{"formula": "gaseous SiCl(OMe)", "case": "name: chloro(methoxo)silicon", "xc": "ωB97M-V//ωB97X-D3(BJ)", "Si 3s character of the orbital vacated on vertical ionization [%]": 39, "Si 3p character of the orbital vacated on vertical ionization [%]": 26, "Cl 3p character of the orbital vacated on vertical ionization [%]": 25, "RMS radius of the vertically ionized orbital [Å]": 1.7}